Simulation summary

## CrTaTe4 in P2/m, +1% uniaxial strain along [010]
rev-vdW-DF2 results
DOS near EF (about ±0.2 eV): 0.423 states/eV per atom
spin polarization near the Fermi level: -3.61 %
largest local magnetic moment (spin contribution): 2.680 μB
strain energy per atom: 0.458 meV atom⁻¹
longitudinal stress in uniaxial tension (+) or compression (−): 0.597 GPa

## CaCoO2 in P4/mmm, +1% uniaxial strain along [100]
DFT (PBEsol) results
DOS near EF (about ±0.2 eV): 0.734 states/eV per atom
average Fermi velocity: 2.839 10⁵ m/s
spin polarization near the Fermi level: -75.08 %
largest local magnetic moment (spin contribution): 1.775 μB
strain energy per atom: 0.735 meV atom⁻¹
longitudinal stress in uniaxial tension (+) or compression (−): 2.057 GPa

## tetragonal HfZrCN in No. 123, pressurized to 4.5 GPa
BLYP results
DOS near EF (about ±0.2 eV): 0.246 states/eV per atom
average Fermi velocity: 8.253 10⁵ m/s

## tetragonal TaVC2 in No. 123
DFT (PBEsol) results
DOS near EF (about ±0.2 eV): 0.486 states/eV per atom
average Fermi velocity: 5.337 10⁵ m/s
modulus of rigidity (Hill average): 228.2 GPa
modulus of elasticity (Hill average): 556.2 GPa
stiffness matrix element C11: 625.6 GPa
stiffness matrix element C12: 245.6 GPa